When a (001)-oriented surface of Ca₃O₈V₂ in C2/m (outermost layer Ca, subsurface 3 O) is calculated with r2SCAN meta-GGA, the outer atoms move out from slab middle (Ca) is -0.29 Å.
We ran r2SCAN+rVV10 with HSE06 band edges on I on Te's site in InGa2Te3 in C2/m (site 4i at 0.47 0 0.68, in the growth that favours it most) and found that its formation energy with Fermi level at valence band top (charge +1) is -0.02 eV, its formation energy with Fermi level at valence band top (charge 0) is 1.29 eV and its formation energy with Fermi level at valence band top (charge -1) is 2.13 eV.
We ran HSE06 hybrid DFT on the N_{O}–Hf_{Ga} center in monoclinic Ga₂O₃ and found that its net spin moment (charge +3) is 1 μB, its net spin moment (charge +2) is 0 μB, its net spin moment (charge +1) is 1 μB and its net spin moment (charge 0) is 0 μB.
When the V_{Mg} defect in inverse spinel Mg₂O₄Sn in Imma (Wyckoff 4c, x = 0.25, y = 0.25, z = 0.25) is calculated with r2SCAN with HSE06 band edges, the transition level above valence band (-1/-2) is 2.71 eV and the transition level below conduction band (-1/-2) is 1.77 eV.
We ran HSE06 hybrid DFT on the V_{O} defect in ceria (CeO₂) (remark: a lower state of v_O(+1) may be missing) and found that its net spin moment (charge +1) is 1 μB.
We ran r2SCAN+rVV10 on a (001)-oriented surface of BaLa₂Te₄ in Cmcm (outermost layer Te, subsurface La, from the bulk band edges) and found that its ionization potential is 5.21 eV.
When the V_{C} defect in rhombohedral B₄C (Wyckoff site 3a, x = 0, y = 0, z = 0) is calculated with r2SCAN with HSE06 band edges, the zero phonon line (hole capture at charge -1) is 1.59 eV, the relaxation energy (hole capture at charge -1) is 0.16 eV, the mean phonon energy (hole capture at charge -1) is 81 meV, the lower bound on the Huang Rhys factor (hole capture at charge -1) is 2.0, the classical barrier to nonradiative capture (hole capture at charge -1) is 3.16 eV and the emission peak if radiative (hole capture at charge -1) is 1.43 eV.
When the Cl_{O} defect in defect spinel O₈Ti₃Zn₂ (on the 24e position, fractional coordinates 0.11, 0.14, 0.39) is calculated with r2SCAN with HSE06 band edges (remark: further charges may be stable), the emission width at 300 K (hole capture at charge 0) is 0.58 eV.
We ran r2SCAN meta-GGA on the (20-1) surface of NiTi4S8 in C2/m (ending in half a plane of Ni over 4 S) and found that its work function is 5.18 eV.
We ran r2SCAN with HSE06 band edges on the Y_{Cu} defect in CuOSeY in P4/nmm and found that its transition level above valence band (+2/+1) is 1.34 eV, its transition level below conduction band (+2/+1) is 1.09 eV, its transition level above valence band (+1/0) is 1.59 eV, its transition level below conduction band (+1/0) is 0.84 eV, its transition level above valence band (0/-1) is 2.02 eV and its transition level below conduction band (0/-1) is 0.41 eV.
When the Al_{Zn} defect in Br₂Zn in I4₁/acd (in the growth limit that most favours this defect) is calculated with r2SCAN+rVV10 with HSE06 band edges, the formation energy with Fermi level in mid gap is 0.05 eV.
We ran r2SCAN meta-GGA on a (100)-oriented surface of CrGaNbO₆ in P4₂nm (outermost layer 3 O, subsurface GaCrNb) and found that its surface energy is 0.91 J/m².
When the V_{Ti} defect in anatase O₂Ti in I4₁/amd is calculated with r2SCAN meta-GGA, the metastable transition level above valence band (-1/-2) is 1.21 eV, the metastable transition level above valence band (-2/-3) is 1.27 eV and the metastable transition level above valence band (-3/-4) is 0.42 eV.
We ran r2SCAN meta-GGA on a (100)-oriented surface of KSm(SO₄)₂·H₂O in P2₁/c (outermost layer O (out of OH), subsurface O (out of SO), S (out of SO), O, H (out of OH) and O, from the bulk band edges) (remark: 4f levels left out) and found that its ionization potential is 8.92 eV.
When the N_{S} defect in Cu₂Ga₂STe₃ in C2 is calculated with r2SCAN+rVV10 with HSE06 band edges, the transition level above valence band (0/-1) is 0.04 eV and the transition level below conduction band (0/-1) is 1.44 eV.
When the (010) surface of C10H8CdCl2N2 in Pban (ending in 2 H over 2 H and Cl, from the bulk band edges) is calculated with r2SCAN+rVV10, the electron affinity is 3.42 eV.